First-principles data

ωB97M-V/SMD//B3LYP-D4 run on aqueous Si–O hydrolysis (cluster: SiF3-OSiF3, model for: SiO2, reagent: H2O, assisting species: H3PO4), extra explicit waters: 3, etchant: 1 M, mechanism: associative (remark: this method missed its lab check) finished: electronic energy of the reactant complex relative to the separated reactants = -33.7 kJ/mol, electronic energy of the first transition state relative to the separated reactants (Si-O forms) = -30.3 kJ/mol, electronic energy of the first intermediate relative to the separated reactants (adduct) = -60.4 kJ/mol, electronic energy of the second transition state relative to the separated reactants (2 H transfers) = -50.7 kJ/mol, electronic energy of the second intermediate relative to the separated reactants (adduct) = -67.5 kJ/mol, electronic energy of the third transition state relative to the separated reactants (Si-O breaks and H transfer) = -31.8 kJ/mol
ωB97M-V/SMD//B3LYP-D4 run on the aqueous cleavage of the Si-H bond of Si-H at a corner of a ten-atom cage cut from silicon and capped with H, as on a (111) face (a cluster model of silicon) by water (helped by NH3), 3 further explicit waters, etchant at 1 mol/L, associative path (remark: this method missed its lab check) finished: electronic energy of the reactant complex relative to the separated reactants = -27.6 kJ/mol, electronic energy of the first transition state relative to the separated reactants (Si-O forms and H transfer) = 22.4 kJ/mol, electronic energy of the first intermediate relative to the separated reactants (adduct) = -2.8 kJ/mol, electronic energy of the second transition state relative to the separated reactants (Si-H breaks) = 62.8 kJ/mol, electronic energy of the second intermediate relative to the separated reactants (with the bond broken and a new group on the center) = 46.9 kJ/mol, electronic energy of the third transition state relative to the separated reactants (H transfer) = 53.5 kJ/mol
ωB97M-V/SMD//B3LYP-D4 run on cleavage of the Si–N bond of the silicon nitride cluster model Si(NH2)3-NH2 by H3PO4 in aqueous solution, extra explicit waters: 4, etchant: 1 M, mechanism: associative (remark: this method missed its lab check) finished: electronic energy of the reactant complex relative to the separated reactants = -80.8 kJ/mol, electronic energy of the first transition state relative to the separated reactants (Si-O forms) = -60.8 kJ/mol, electronic energy of the first intermediate relative to the separated reactants (adduct) = -102.3 kJ/mol, electronic energy of the second transition state relative to the separated reactants (3 H transfers) = -86.0 kJ/mol, electronic energy of the second intermediate relative to the separated reactants (adduct) = -164.8 kJ/mol, electronic energy of the third transition state relative to the separated reactants (H transfer) = -150.9 kJ/mol
ωB97M-V/SMD//B3LYP-D4 run on splitting of the W–N bond of WO2(OH)-NHWO2OH (a molecular model of the oxidised surface of tungsten nitride) on reaction with H3PO4 in water, microsolvated by 3 extra waters, 1 mol/L etchant, metal binds the entering ligand first (remark: this method missed its lab check; includes the metal's uptake of water; the metal may hold too few waters; forms with a further bridge, which can be much lower, were left out) finished: electronic energy of the reactant complex relative to the separated reactants = -132.2 kJ/mol, electronic energy of the first transition state relative to the separated reactants (W-O forms and H transfer) = -106.1 kJ/mol, electronic energy of the first intermediate relative to the separated reactants (with the bond whole and a new group other than water on the metal) = -166.6 kJ/mol, electronic energy of the second transition state relative to the separated reactants (W-O forms) = -140.3 kJ/mol, electronic energy of the second intermediate relative to the separated reactants (with the bond whole and a new group other than water on the metal) = -156.6 kJ/mol, electronic energy of the product complex relative to the separated reactants = -208.0 kJ/mol
ωB97M-V/SMD//B3LYP-D4 run on Si–N bond cleavage in water of the SiRN model cluster Si(SiH3)2(NH2)–NHSiH3 by HF, extra explicit waters: 3, etchant: 1 M, mechanism: associative (remark: this method missed its lab check) finished: electronic energy of the reactant complex relative to the separated reactants = -54.7 kJ/mol, electronic energy of the first transition state relative to the separated reactants (Si-F forms) = -54.0 kJ/mol, electronic energy of the first intermediate relative to the separated reactants (adduct) = -100.7 kJ/mol, electronic energy of the second transition state relative to the separated reactants (2 H transfers) = -20.9 kJ/mol, electronic energy of the second intermediate relative to the separated reactants (adduct) = -74.4 kJ/mol, electronic energy of the product complex relative to the separated reactants = -123.4 kJ/mol
ωB97M-V/SMD//B3LYP-D4 run on aqueous Si-N bond-breaking etch reaction between two HF molecules and the Si(OH)F2-NHSiH3 cluster model of SiN_x, 1 M pre-complexed etchant, +3 explicit H2O, associative route (remark: this method missed its lab check) finished: electronic energy of the reactant complex relative to the separated reactants = -34.8 kJ/mol, electronic energy of the first transition state relative to the separated reactants (Si-F forms and H transfer) = -23.0 kJ/mol, electronic energy of the first intermediate relative to the separated reactants (adduct) = -59.9 kJ/mol, electronic energy of the second transition state relative to the separated reactants (H transfer) = -55.4 kJ/mol, electronic energy of the second intermediate relative to the separated reactants (adduct) = -85.0 kJ/mol, electronic energy of the product complex relative to the separated reactants = -140.7 kJ/mol
ωB97M-V/SMD//B3LYP-D4 run on H2O, assisted by NH3, cleaving the Si-Si bond of SiH(OH)-Si in water on an edge of a ten-atom silicon cluster capped with H modelling a (100) surface, adduct-free direct pathway, 1 M etchant, 3 added explicit waters (remark: this method missed its lab check) finished: electronic energy of the reactant complex relative to the separated reactants = -52.5 kJ/mol, electronic energy of the first transition state relative to the separated reactants (Si-O forms, Si-Si breaks and H transfer) = -11.4 kJ/mol, electronic energy of the intermediate relative to the separated reactants (with the bond broken and a new group on the center) = -59.5 kJ/mol, electronic energy of the second transition state relative to the separated reactants (H transfer) = -27.0 kJ/mol, electronic energy of the product complex relative to the separated reactants = -116.5 kJ/mol
ωB97M-V/SMD//B3LYP-D4 run on aqueous acid attack by H3O⁺ on cluster-modeled Ta2O5 (TaO(OH)2-OTaO(OH)2) with hydrolytic Ta-O bond rupture, explicit solvation by 2 extra waters, 1 molar etchant, hydrolytic mechanism (remark: this method missed its lab check; includes the metal's uptake of water; the metal may hold too few waters; forms with a further bridge, which can be much lower, were left out) finished: electronic energy of the reactant complex relative to the separated reactants = -149.9 kJ/mol
ωB97M-V/SMD//B3LYP-D4 run on B-O bond cleavage in B(OH)2-OSi(OH)3 (a borosilicate glass cluster model) by F⁻ in aqueous solution, extra explicit waters: 2, etchant: 1 M, mechanism: associative (remark: this method missed its lab check) finished: electronic energy of the reactant complex relative to the separated reactants = -74.3 kJ/mol, electronic energy of the first transition state relative to the separated reactants (B-F forms) = -51.6 kJ/mol, electronic energy of the intermediate relative to the separated reactants (adduct) = -83.5 kJ/mol, electronic energy of the second transition state relative to the separated reactants (B-O breaks) = -8.3 kJ/mol, electronic energy of the product complex relative to the separated reactants = -79.8 kJ/mol
ωB97M-V/SMD//B3LYP-D4 run on aqueous cleavage of the Ti-N bond of Ti(OH)3-NHTi(OH)3 (a cluster model of the oxidised surface of a nitride of Ti) by oxalic acid, microsolvated by 3 extra waters, 1 mol/L etchant, metal binds the entering ligand first (remark: this method missed its lab check; includes the metal's uptake of water; the metal may hold too few waters; forms with a further bridge, which can be much lower, were left out) finished: electronic energy of the reactant complex relative to the separated reactants = -147.2 kJ/mol, electronic energy of the first transition state relative to the separated reactants (Ti-O forms) = -127.6 kJ/mol, electronic energy of the first intermediate relative to the separated reactants (with the bond whole and a new group other than water on the metal) = -154.8 kJ/mol, electronic energy of the second transition state relative to the separated reactants (Ti-O forms) = -120.2 kJ/mol, electronic energy of the third transition state relative to the separated reactants (Ti-N breaks) = -137.4 kJ/mol
ωB97M-V/SMD//B3LYP-D4 run on aqueous cleavage of the Si-O bond of Si(OSiH3)2(O⁻)-OSiH3 (a cluster model of SiO2 in an alkali) by HF2⁻, extra explicit waters: 3, etchant: 1 M, mechanism: associative (remark: this method missed its lab check; continuum solvation is poor at so high a charge) finished: electronic energy of the reactant complex relative to the separated reactants = -69.1 kJ/mol, electronic energy of the first transition state relative to the separated reactants (Si-F forms) = -69.6 kJ/mol, electronic energy of the intermediate relative to the separated reactants (adduct) = -89.4 kJ/mol, electronic energy of the second transition state relative to the separated reactants (Si-O breaks) = -38.5 kJ/mol, electronic energy of the product complex relative to the separated reactants = -61.4 kJ/mol
ωB97M-V/SMD//B3LYP-D4 run on cleavage of the Zn–O bond of the Zn(OH)(H2O)2–OSn(OH)3 cluster by H3PO4 in aqueous solution (model of In, Ga, Zn or Sn oxide, e.g. IGZO or ITO), microsolvated by 3 extra waters, 1 mol/L etchant, metal binds the entering ligand first (remark: this method missed its lab check; includes the metal's uptake of water; the metal may hold too few waters; forms with a further bridge, which can be much lower, were left out) finished: electronic energy of the reactant complex relative to the separated reactants = -207.3 kJ/mol, electronic energy of the product complex relative to the separated reactants = -213.8 kJ/mol
ωB97M-V/SMD//B3LYP-D4 run on silicon native-oxide cluster Si(OSiH3)(SiH3)2-H: Si-H cleavage by aqueous HF2⁻ with NH4⁺, 1 M pre-complexed etchant, +3 explicit H2O, associative route (remark: this method missed its lab check) finished: electronic energy of the reactant complex relative to the separated reactants = -27.1 kJ/mol, electronic energy of the first transition state relative to the separated reactants (Si-F forms and 2 H transfers) = -4.0 kJ/mol, electronic energy of the intermediate relative to the separated reactants (adduct) = -28.8 kJ/mol, electronic energy of the second transition state relative to the separated reactants (Si-H breaks and H transfer) = 8.0 kJ/mol, electronic energy of the product complex relative to the separated reactants = -117.7 kJ/mol
ωB97M-V/SMD//B3LYP-D4 run on aqueous oxidation of the Si-H bond of Si-H on the dimer of a nine-atom cage cut from Si(100) and capped with H (a cluster model of silicon) by H2O2 with HF, one-step oxidation mechanism, with 3 additional explicit waters, etchant as a preformed complex at 1 M (remark: this method missed its lab check) finished: electronic energy of the reactant complex relative to the separated reactants = -24.3 kJ/mol, electronic energy of the transition state relative to the separated reactants (Si-O forms, H-O forms, Si-H breaks, O-O breaks and 4 H transfers) = 92.0 kJ/mol, electronic energy of the product complex relative to the separated reactants = -443.1 kJ/mol
ωB97M-V/SMD//B3LYP-D4 run on H2O, assisted by H3PO4, cleaving the Si-Si bond of Si(OH)F-Si in water on an edge of a ten-atom silicon cluster capped with H modelling a (100) surface, extra explicit waters: 3, etchant: 1 M, mechanism: associative (remark: this method missed its lab check) finished: electronic energy of the reactant complex relative to the separated reactants = -48.0 kJ/mol, electronic energy of the first transition state relative to the separated reactants (Si-O forms and H transfer) = 4.1 kJ/mol, electronic energy of the first intermediate relative to the separated reactants (adduct) = 1.5 kJ/mol, electronic energy of the second transition state relative to the separated reactants (Si-Si breaks) = 26.5 kJ/mol, electronic energy of the second intermediate relative to the separated reactants (with the bond broken and a new group on the center) = 3.0 kJ/mol, electronic energy of the third transition state relative to the separated reactants (H transfer) = 18.6 kJ/mol
ωB97M-V/SMD//B3LYP-D4 run on the aqueous cleavage of the Si-Si bond of Si(SiH3)F2-SiH3 (a cluster model of silicon) by F⁻, 4 further explicit waters, etchant at 1 mol/L, associative path (remark: this method missed its lab check) finished: electronic energy of the reactant complex relative to the separated reactants = -42.0 kJ/mol, electronic energy of the first intermediate relative to the separated reactants (adduct) = -82.1 kJ/mol, electronic energy of the second intermediate relative to the separated reactants (with the bond broken and a new group on the center) = -17.5 kJ/mol, electronic energy of the third transition state relative to the separated reactants (Si-O forms and 2 H transfers) = 1.9 kJ/mol, electronic energy of the product complex relative to the separated reactants = -192.8 kJ/mol
ωB97M-V/SMD//B3LYP-D4 run on rupture of the Zr–O linkage of ZrF3–OSi(OH)3 (a molecular model of zirconium silicate) on reaction with H3PO4 in water, microsolvated by 3 extra waters, 1 mol/L etchant, metal binds the entering ligand first (remark: this method missed its lab check; includes the metal's uptake of water; the metal may hold too few waters; forms with a further bridge, which can be much lower, were left out) finished: electronic energy of the reactant complex relative to the separated reactants = -143.5 kJ/mol, electronic energy of the first transition state relative to the separated reactants (Zr-O forms) = -118.8 kJ/mol, electronic energy of the first intermediate relative to the separated reactants (with the bond whole and a new group other than water on the metal) = -160.9 kJ/mol, electronic energy of the second transition state relative to the separated reactants (H transfer) = -137.9 kJ/mol, electronic energy of the second intermediate relative to the separated reactants (with the bond whole and a new group other than water on the metal) = -155.2 kJ/mol, electronic energy of the third transition state relative to the separated reactants (Zr-O breaks) = -136.6 kJ/mol
ωB97M-V/SMD//B3LYP-D4 run on the aqueous cleavage of the Si-N bond of SiF2-NH in the ring SiF2NH(SiH2NH)3 (a cluster model of silicon nitride) by acid hydrolysis with H3O⁺, 3 further explicit waters, etchant at 1 mol/L, associative path (remark: this method missed its lab check) finished: electronic energy of the reactant complex relative to the separated reactants = -35.2 kJ/mol, electronic energy of the first transition state relative to the separated reactants (Si-O forms) = -9.7 kJ/mol, electronic energy of the first intermediate relative to the separated reactants (adduct) = -50.9 kJ/mol, electronic energy of the second transition state relative to the separated reactants (H transfer) = -49.0 kJ/mol, electronic energy of the second intermediate relative to the separated reactants (adduct) = -77.1 kJ/mol, electronic energy of the third transition state relative to the separated reactants (Si-N breaks) = -59.2 kJ/mol
ωB97M-V/SMD//B3LYP-D4 run on scission of the boron–oxygen bond of BF2-OSi(OH)3, a cluster model of borosilicate glass, by a pair of HF molecules in water, 1 M pre-complexed etchant, +3 explicit H2O, associative route (remark: this method missed its lab check) finished: electronic energy of the reactant complex relative to the separated reactants = -46.0 kJ/mol, electronic energy of the first transition state relative to the separated reactants (B-F forms and 3 H transfers) = -43.8 kJ/mol, electronic energy of the first intermediate relative to the separated reactants (adduct) = -108.9 kJ/mol, electronic energy of the second transition state relative to the separated reactants (2 H transfers) = -86.0 kJ/mol, electronic energy of the second intermediate relative to the separated reactants (adduct) = -94.4 kJ/mol, electronic energy of the product complex relative to the separated reactants = -134.7 kJ/mol
ωB97M-V/SMD//B3LYP-D4 run on aqueous Si–Ge hydrolysis (cluster: SiH2(OH)-GeH3, model for: SiGe, reagent: H2O, assisting species: NH3), extra explicit waters: 3, etchant: 1 M, mechanism: associative (remark: this method missed its lab check) finished: electronic energy of the reactant complex relative to the separated reactants = -40.9 kJ/mol, electronic energy of the first transition state relative to the separated reactants (Si-O forms and H transfer) = -6.7 kJ/mol, electronic energy of the first intermediate relative to the separated reactants (adduct) = -21.6 kJ/mol, electronic energy of the second transition state relative to the separated reactants (Si-Ge breaks) = -22.9 kJ/mol, electronic energy of the second intermediate relative to the separated reactants (with the bond broken and a new group on the center) = -62.8 kJ/mol, electronic energy of the third transition state relative to the separated reactants (H transfer) = -32.0 kJ/mol
ωB97M-V/SMD//B3LYP-D4 run on the aqueous cleavage of the Si-N bond of Si(OH)3-N(CH3)SiH3 (a cluster model of SiCN) by HF with H3O⁺, 3 further explicit waters, etchant at 1 mol/L, its parts already together, associative path (remark: this method missed its lab check) finished: electronic energy of the reactant complex relative to the separated reactants = -70.9 kJ/mol, electronic energy of the first transition state relative to the separated reactants (Si-F forms and H transfer) = -55.3 kJ/mol, electronic energy of the intermediate relative to the separated reactants (adduct) = -119.3 kJ/mol, electronic energy of the second transition state relative to the separated reactants (Si-N breaks) = -89.4 kJ/mol, electronic energy of the product complex relative to the separated reactants = -155.7 kJ/mol
ωB97M-V/SMD//B3LYP-D4 run on Ge-Ge bond oxidation by aqueous H2SO5 in wet etching of germanium (modeled as a GeH2(OH)-GeH3 cluster), microsolvated by 3 additional waters, 1 M etchant with its components preassociated, oxidation via a stepwise route (remark: this method missed its lab check) finished: electronic energy of the reactant complex relative to the separated reactants = -49.2 kJ/mol, electronic energy of the first transition state relative to the separated reactants (Ge-O forms) = -17.1 kJ/mol, electronic energy of the first intermediate relative to the separated reactants (adduct) = -32.8 kJ/mol, electronic energy of the second transition state relative to the separated reactants (H transfer) = -21.5 kJ/mol, electronic energy of the second intermediate relative to the separated reactants (adduct) = -33.2 kJ/mol, electronic energy of the product complex relative to the separated reactants = -441.5 kJ/mol
ωB97M-V/SMD//B3LYP-D4 run on Mo-N bond-breaking reaction in wet etching of an oxidized molybdenum nitride surface (modeled as the cluster MoO2(OH)-NHMoO2OH) by aqueous OH⁻, explicit solvation by 3 extra waters, 1 molar etchant, hydrolytic mechanism (remark: this method missed its lab check; includes the metal's uptake of water; the metal may hold too few waters; forms with a further bridge, which can be much lower, were left out) finished: electronic energy of the reactant complex relative to the separated reactants = -187.5 kJ/mol, electronic energy of the transition state relative to the separated reactants (Mo-N breaks) = -167.2 kJ/mol, electronic energy of the product complex relative to the separated reactants = -251.0 kJ/mol
ωB97M-V/SMD//B3LYP-D4 run on the aqueous oxidation of the Ge-H bond of Ge(GeH3)3-H (a cluster model of germanium) by ClO⁻, 3 further explicit waters, etchant at 1 mol/L, one-step oxidation (remark: this method missed its lab check) finished: electronic energy of the reactant complex relative to the separated reactants = -28.5 kJ/mol, electronic energy of the transition state relative to the separated reactants (Ge-O forms, H-O forms, Ge-H breaks and O-Cl breaks) = 65.5 kJ/mol, electronic energy of the product complex relative to the separated reactants = -386.2 kJ/mol